First-principles data

Q: What does r2SCAN give for the (11-20) surface of Fe3Al2Ge (P-3m1)?
A: The work function is 4.46 eV.